First-principles data

formula & case & theory & remark & ¹¹⁵In quadrupolar coupling constant C_Q [MHz] \\
\hline
low-density a-InGaZnO$_{4}$ (ρ = 5.24 g/cm³) & In atom (bonded to 5 O and 1 H; to 6 O without the defect; 2.14 Å from the defect) at an O vacancy holding two H (charge 0; as two H on metals; the missing O was bonded to 2 In and 2 Zn; nearest metals In at 1.9 Å, In at 2.2 Å, Zn at 2.3 Å, Zn at 2.3 Å and Ga at 3.4 Å) & LAK on r2SCAN geometries & such values missed their lab check, which had only other elements; a learned potential made the glass & -240 \\